Calculated properties

r2SCAN meta-GGA predicts that Pt on Si's site next to interstitial Li in diamond cubic Si (Fd-3m) (charge -1, Cs symmetry, atom: the defect's Li, with 1 Pt and 9 Si as neighbours) (remark: the ground state's spin is unsure) has an Einstein frequency along the stiffest axis (all other atoms fixed) of 463 cm^-1, a ν̃_E (intermediate-stiffness axis, all other atoms fixed) of 395 cm^-1 and an Einstein wavenumber along the softest principal axis (all other atoms fixed) of 394 cm^-1.

r2SCAN meta-GGA gives the oxygen–oxygen complex (ON–ON) in cubic boron nitride (charge 0, Cs symmetry, atom: the defect's O with the longer distance to its nearest B, with 3 B as neighbours) an Einstein frequency along the stiffest axis (all other atoms fixed) of 716 cm^-1, a ν̃_E (intermediate-stiffness axis, all other atoms fixed) of 687 cm^-1 and an Einstein wavenumber along the softest principal axis (all other atoms fixed) of 609 cm^-1.

PBEsol at r2SCAN's lattice predicts that Hf on Al's site next to O on N's site in wurtzite AlN (P63mc) (charge -2, C1 symmetry, atom: the defect's O, with 3 Al and 1 Hf as neighbours) has an Einstein wavenumber ν̃_E in the stiffest direction with the remaining atoms held fixed (supercell of 72 sites, one k-point) of 646 cm^-1.

r2SCAN meta-GGA predicts that the carbon–nitrogen complex (CO–NO) in HfZrO4 (HZO) (#7) (polar orthorhombic phase, Hf and Zr in alternate (001) planes, charge +3, at a 4-fold site of O and a 3-fold site of O, C1 symmetry, atom: the defect's N, with 1 C, 2 Hf, 2 Zr and 4 O as neighbours) (remark: the structure may be metastable in r2SCAN) has an Einstein frequency along the stiffest axis (all other atoms fixed) of 1009 cm^-1, a ν̃_E (intermediate-stiffness axis, all other atoms fixed) of 632 cm^-1 and an Einstein wavenumber along the softest principal axis (all other atoms fixed) of 401 cm^-1.

r2SCAN meta-GGA gives a fluorine interstitial (F_i) in diamond-cubic germanium (#227) (at the measured lattice, charge -1, Td symmetry, atom: the defect's F, with 10 Ge as neighbours) (remark: the cell may be too small; may depend on the cell's size and k-points) an Einstein frequency along the stiffest axis (all other atoms fixed) of 196 cm^-1, a ν̃_E (intermediate-stiffness axis, all other atoms fixed) of 196 cm^-1 and an Einstein wavenumber along the softest principal axis (all other atoms fixed) of 196 cm^-1.

r2SCAN meta-GGA predicts that the boron–titanium complex (BMg–TiMg) in rock-salt magnesia (charge +3, Cs symmetry, atom: the defect's B, with 3 O and 3 Mg as neighbours) has an Einstein frequency along the stiffest axis (all other atoms fixed) of 1019 cm^-1, a ν̃_E (intermediate-stiffness axis, all other atoms fixed) of 1005 cm^-1 and an Einstein wavenumber along the softest principal axis (all other atoms fixed) of 661 cm^-1.

r2SCAN meta-GGA gives the scandium–carbon complex (Sc_Si–C_i) in 4H-silicon carbide (4H polytype, charge 0, Cs symmetry, atom: the defect's C, with 1 C, 1 Si and 1 Sc as neighbours) an Einstein frequency along the stiffest axis (all other atoms fixed) of 1288 cm^-1, a ν̃_E (intermediate-stiffness axis, all other atoms fixed) of 606 cm^-1 and an Einstein wavenumber along the softest principal axis (all other atoms fixed) of 408 cm^-1.

r2SCAN meta-GGA gives the fluorine–hydrogen complex (F_O–H_i) in alpha-beryllia (charge 0, Cs symmetry, atom: the defect's F, with 2 Be and 1 H as neighbours) an Einstein frequency along the stiffest axis (all other atoms fixed) of 534 cm^-1, a ν̃_E (intermediate-stiffness axis, all other atoms fixed) of 506 cm^-1 and an Einstein wavenumber along the softest principal axis (all other atoms fixed) of 235 cm^-1.